Calculated properties

Calculations on YAg2O4 (space group C2/c) with DFT-r2SCAN yield a me* at 2° from c of 1.6 m0, an effective electron mass at 2° to the a* axis of 2.3 m0 and a conduction-band effective mass along b of 3.3 m0.
With DFT-r2SCAN, we obtain for RbIrWO6 (space group Imma) a closest W–O contact distance of 1.89 Å, a closest Ir–O contact distance of 1.92 Å and a closest Rb–O contact distance of 3.03 Å.
With DFT-r2SCAN, we obtain for B2 PuAs an imaginary part of the interband dielectric function at 3 eV of 8.3 and an imaginary part of the interband dielectric function at 5 eV of 12.
With r2SCAN+rVV10 shifted to the HSE06 gap, we obtain for NbCs2Br2Cl4 (space group I4/mmm, tetragonal) a computed absorption threshold measured from the band-gap energy of 0.34 eV, a direct absorption onset at α = 10 μm⁻¹ of 1.74 eV, a direct contribution to the absorption coefficient at 589 nm of 0.0070 per μm and a limiting efficiency of a 0.5-micrometre-thick solar cell based on the direct absorption spectrum of 7.9 %.
With DFT-r2SCAN, we obtain for BaLiSF (space group P4/nmm, tetragonal) a closest Li–S contact distance of 2.49 Å and a closest Ba–F contact distance of 2.62 Å.
With DFT-r2SCAN, we obtain for SnSr4Si3 (space group Pmm2, orthorhombic) an imaginary part of the interband dielectric function at 3 eV of 13 and an imaginary part of the interband dielectric function at 5 eV of 5.9.
Calculations on AlCu2GeTe4 (space group I-42m, tetragonal) with r2SCAN+rVV10 yield an E_f of -0.2 eV/atom.
Calculations on BeTlSbCl6 (space group P3, trigonal) with r2SCAN+rVV10 yield a conduction-band effective mass parallel to the ab plane of 2.5 m0 and an electron effective mass along the c axis of 1.6 m0.
Calculations on C16H20Br6N6O2Re (space group P-1, triclinic) with r2SCAN+rVV10 yield an electron effective mass at 15° from [101] of 3.1 m0, an electron effective mass at 12° from [1−1−1] of 5.7 m0 and an electron effective mass at 11° from [11−1] of 11 m0.
Calculations on Sc3IrGa5 (space group Amm2) with DFT-r2SCAN yield a partial DOS of Sc 3d states at EF per eV and Sc atom of 0.52, a partial DOS of Ir 5d states at EF per eV and Ir atom of 0.35, a partial DOS of Ga 4s states at EF per eV and Ga atom of 0.017 and a partial DOS of Ga 4p states at EF per eV and Ga atom of 0.16.
With DFT-r2SCAN, we obtain for Bi2Zr4Sb (space group I-42d, tetragonal) a σ_abs/V for a small spherical nanoparticle in water at λ = 400–700 nm of 15 μm²/μm³ and a σ_abs/V for a small spherical nanoparticle in water at λ = 700–1350 nm of 6.5 μm²/μm³.
Calculations on Bi6ThCe2Ba3 (space group C2/m, monoclinic) with DFT-HSE06 yield a magnitude of the largest Ce magnetic moment within atomic spheres of 0.98 μB.
With DFT-r2SCAN, we obtain for VRbCs2O4 (space group P21/m, monoclinic) an E_f of -2.4 eV/atom.
Calculations on Y6Si2Te3Se (space group C2/m, monoclinic) with r2SCAN+rVV10 yield a V/N of 27 Å³/atom.
With DFT-r2SCAN, we obtain for SnIn2Au4Sb (space group Fmmm, orthorhombic) a Sb-site Vzz of 2.66 ×10²¹ V/m², an EFG asymmetry parameter η at the Sb site of 0.67, a Sb quadrupolar coupling constant CQ (absolute value) of 34.9 MHz and a position of the highest-frequency peak in the antimony NQR spectrum of 9.76 MHz.
With r2SCAN+rVV10, we obtain for AgBaAs (space group I41md, tetragonal) an As-site Vzz of -12.9 ×10²¹ V/m², an EFG asymmetry parameter η at the As site of 0.05, an As quadrupolar coupling constant CQ (absolute value) of 97.2 MHz and a position of the highest-frequency peak in the arsenic NQR spectrum of 48.6 MHz.